First-principles data

DFT-r2SCAN run on RbLaO2 (R-3m), T = 600 K finished: median heat-carrier MFP = 4.3 nm, κ-weighted median phonon speed = 2.4 km s⁻¹, κ-weighted median phonon relaxation time = 2.2 ps
r²SCAN+rVV10 run on SrCa8As6 (R-3), T = 600 K finished: phonon frequency at 50% of cumulative κ_lat (grain size 100 nm) = 50 cm⁻¹, phonon frequency at 90% of cumulative κ_lat (grain size 100 nm) = 123 cm⁻¹
r²SCAN+rVV10 run on InSnSe (P-3m1) (remark: without LO-TO splitting) finished: highest phonon wavenumber at q = 0 (without LO–TO splitting) = 209 cm⁻¹
HSE06 + spin-orbit coupling run on BaAu2Se2 (I41/amd), CB electrons finished: S at carrier concentration 1e+18 cm⁻³ and T = 900 K = -593 uV/K, S at carrier concentration 1e+19 cm⁻³ and T = 900 K = -395 uV/K, S at carrier concentration 1e+20 cm⁻³ and T = 900 K = -206 uV/K, S at carrier concentration 1e+21 cm⁻³ and T = 900 K = -71 uV/K
DFT-r2SCAN run on Mg2ZnSe2S (Cmc21) (remark: signs depend on the cell's orientation) finished: linear electrooptic coefficient r42 (ionic term) = 0.15 pm/V, linear electrooptic coefficient r23 (ionic term) = 0.17 pm/V, linear electrooptic coefficient r13 (ionic term) = 0.18 pm/V, linear electrooptic coefficient r51 (ionic term) = 0.19 pm/V, linear electrooptic coefficient r33 (ionic term) = -0.83 pm/V
r²SCAN+rVV10 run on Ba2YGaTe5 (Cmc21) finished: vibrational contribution to the free energy at 50 K = 17 meV/atom, vibrational contribution to the free energy at 100 K = 9 meV/atom, vibrational contribution to the free energy at 200 K = -21 meV/atom, vibrational contribution to the free energy at 298 K = -63 meV/atom, vibrational contribution to the free energy at 600 K = -237 meV/atom, vibrational contribution to the free energy at 1000 K = -528 meV/atom
DFT-r2SCAN run on Au3P11 (Cm) (remark: signs depend on the cell's orientation) finished: d11 = -1.1 pC/N, d12 = 0.8 pC/N, d13 = 0.2 pC/N, d15 = 4.5 pC/N, d24 = -0.1 pC/N, d26 = 0.1 pC/N
r²SCAN + spin-orbit coupling run on ordered Ga0.5Al0.5P (R3m), CB electrons finished: highest power factor normalised by the relaxation time at room temperature = 13 ×10¹⁰ W/(m K² s), highest power factor normalised by the relaxation time at 600 K = 44 ×10¹⁰ W/(m K² s), highest power factor normalised by the relaxation time at 900 K = 90 ×10¹⁰ W/(m K² s)
r²SCAN+rVV10 run on RbVP2S7 (C2), T = 600 K finished: κ_L = 0.54 W/mK, phonon thermal conductivity of the isotopically pure crystal = 0.54 W/mK, κ_ph with boundary scattering for 100 nm grains = 0.53 W/mK, thermal diffusivity due to phonons = 0.32 mm²/s, volumetric heat capacity at constant volume = 1.67 MJ/(m³ K), heat-capacity-weighted anharmonic phonon linewidth as a percentage of frequency = 7.5
DFT-r2SCAN run on ErS2 (P21/c), T = 600 K finished: κ_L = 1.4 W/mK, phonon thermal conductivity of the isotopically pure crystal = 1.4 W/mK, κ_ph with boundary scattering for 100 nm grains = 1.2 W/mK, thermal diffusivity due to phonons = 0.66 mm²/s, volumetric heat capacity at constant volume = 2.07 MJ/(m³ K), heat-capacity-weighted anharmonic phonon linewidth as a percentage of frequency = 4.8
HSE06 + spin-orbit coupling run on Ti3Sn2O10 (Cmm2), CB electrons finished: highest power factor normalised by the relaxation time at room temperature = 4.4 ×10¹⁰ W/(m K² s), highest power factor normalised by the relaxation time at 600 K = 10 ×10¹⁰ W/(m K² s), highest power factor normalised by the relaxation time at 900 K = 18 ×10¹⁰ W/(m K² s)
r²SCAN+U run on MgCo3MnO8 (C2), T = 600 K finished: median heat-carrier MFP = 14 nm, κ-weighted median phonon speed = 4.8 km s⁻¹, κ-weighted median phonon relaxation time = 3.2 ps